Computed values

r2SCAN+rVV10 run on LaY2Bi3 (P-3m1) finished: electric field gradient Vzz at La = 0.41 ×10²¹ V/m², quadrupole asymmetry parameter for lanthanum = 0.00, magnitude of the La quadrupole coupling constant = 2.06 MHz, La NQR frequency ν_NQR (highest line) = 0.442 MHz, electric field gradient Vzz at Y = -0.04 ×10²¹ V/m², quadrupole asymmetry parameter for yttrium = 0.00
DFT-r2SCAN run on FrLiPbO3 (P21/m) finished: electric field gradient Vzz at Pb = 30.0 ×10²¹ V/m², quadrupole asymmetry parameter for lead = 0.96
DFT-r2SCAN run on LaMoB3 (P2_1/m, No. 11) finished: electric field gradient Vzz at La = -30.3 ×10²¹ V/m², quadrupole asymmetry parameter for lanthanum = 0.23, magnitude of the La quadrupole coupling constant = 151 MHz, La NQR frequency ν_NQR (highest line) = 32.2 MHz, electric field gradient Vzz at Mo = -3.07 ×10²¹ V/m², quadrupole asymmetry parameter for molybdenum = 0.28
DFT-r2SCAN run on Li(O2)4 (R-3m, No. 166) finished: electric field gradient Vzz at Li = -0.11 ×10²¹ V/m², quadrupole asymmetry parameter for lithium = 0.00, magnitude of the Li quadrupole coupling constant = 0.107 MHz, Li NQR frequency ν_NQR (highest line) = 0.053 MHz